Simulation summary

## alpha-Al2O3 [R-3c], Cl on O's site next to Zn on Al's site, charge +1, spin 1/2, about C1 symmetry, nucleus: O with 3 Al at 1.87 to 2.03 Å, with the most spin
PBEsol on HSE06 geometries results
isotropic hyperfine interaction with the oxygen-17 nucleus: -27.1 MHz
anisotropic ¹⁷O hyperfine coupling constant b (A∥ = a + 2b): -85.6 MHz
nuclear quadrupole coupling constant of ¹⁷O: -7.85 MHz
net spin within the atom's Voronoi cell: 0.552 electrons

## amorphous ternary oxide containing gallium and zinc in a mole ratio of 5 to 1, Zn atom (bonded to 4 O; 3.02 Å from the defect) at interstitial H (charge -1; as a hydroxyl; nearest metals Ga at 2.4 Å, Ga at 2.6 Å, Ga at 2.7 Å, Zn at 3.0 Å and Ga at 3.2 Å)
r2SCAN results
remark: such values missed their lab check; a learned potential made the glass; metals trap two of the electrons
⁶⁷Zn C_Q: 20.8 MHz
asymmetry parameter of the nuclear quadrupole interaction: 0.76

## F/Si(100)-(2×1) (two F per dimer, one on each atom), one impact of a neutral 5 eV H atom, normal incidence at 0 K, aimed 0.1 Å off the highest Si, the path missing an F 1.5 Å above the top by 0.59 Å and a top-level Si by 0.10 Å, when the force on the projectile is largest
r2SCAN+rVV10 on r2SCAN geometries results
remark: not checked against measurements; one trajectory, not a mean
E_pot − E_pot(slab at rest, projectile at ∞): 3.24 eV

## bare Pd(111), Si atom (in Cl3Si; bonded to 3 Cl, and to 3 Pd of the surface) of reacted Si2Cl6 (split into Cl3Si (on Pd), 2 × Cl (on Pd) and ClSi (on Pd)), coverage 0.95 per nm²
RPBE ΔSCF on r2SCAN+rVV10 geometries results
remark: not checked against measurements; other products may be lower
Si 2p3/2 CLS (reference: Si bonded to 3 Cl and Si in Si2Cl6 gas, adsorbate-free surface WF added): -2.82 eV